Simulation summary

amorphous In-Ga-Zn oxide (In:Ga:Zn = 2:1:1), O atom (of those within 4 Å) whose 1s level changes most at an O vacancy (charge 0) by LAK with a full core hole on r2SCAN geometries (remark: such values missed their lab check; a learned potential made the glass; some sites may ionize in a larger cell; some sites include a lasting rearrangement of the glass) -> 1σ scatter of the O K-edge XAS center-of-gravity shift over 33 sites 0.20 eV, mean O K-edge XAS centroid shift for the 4 sites bonded to 2 In and 1 Ga, relative to the same atom in the defect-free structure 0.11 eV, averaged shift in the mean absorption energy of the O K edge relative to the same atom without the defect, 6 sites bonded to 2 In, 1 Ga and 1 Zn -0.10 eV, shift of the O K-edge absorption centroid relative to the same atom without the defect, mean over the 3 sites bonded to 3 In 0.01 eV, mean O K-edge XAS centroid shift for the 3 sites bonded to 3 In and 1 Zn, relative to the same atom in the defect-free structure -0.22 eV
amorphous In-Ga-Zn oxide (In:Ga:Zn = 1:4:1), hydroxyl's O at interstitial H (charge +1) by r2SCAN with half a core hole (remark: such values missed their lab check; a learned potential made the glass; some sites include a lasting rearrangement of the glass) -> 1σ scatter of the O K-edge XAS center-of-gravity shift over 32 sites 0.30 eV, shift of the O K-edge absorption centroid relative to the same atom without the defect, mean over the 7 sites bonded to 2 Ga 1.10 eV, mean O K-edge XAS centroid shift for the 6 sites bonded to 1 Ga and 1 Zn, relative to the same atom in the defect-free structure 1.44 eV, mean O K-edge XAS centroid shift for the 6 sites bonded to 1 In and 1 Ga, relative to the same atom in the defect-free structure 1.48 eV, mean O K-edge XAS centroid shift for the 3 sites bonded to 1 In and 2 Ga, relative to the same atom in the defect-free structure 1.33 eV, averaged shift in the mean absorption energy of the O K edge relative to the same atom without the defect, 4 sites bonded to 1 In, 1 Ga and 1 Zn 1.36 eV